DFT results

[HSE06-D3(BJ)//r2SCAN+rVV10] amorphous SiO2 with a free OH coverage of 1.4 per nm², reaction Si* + 2 Al(CH3)3(g) → [2 Al in Si's place, with 2 CH3 adsorbed]* + Si(CH3)4(g) at a top Si atom (originally bonded to 4 O), 1.45 nm² cell (remark: not checked against measurements; a state may be metastable; another Si also takes a fifth neighbour, which the equation doesn't show; one patch of a glass that a learned potential made; the site is in a strained three-membered ring; the surface is metastable, as it has a lower form): reaction energy for the conversion step = -5.12 eV
[RPBE//r2SCAN+rVV10] bare anatase TiO2(101), reaction Ti* + ZrCl4(g) → [1 Zr in Ti's place]* + TiCl4(g) at a top Ti atom (originally bonded to 5 O), 1.55 nm² cell (remark: not checked against measurements): reaction energy for the conversion step = 0.35 eV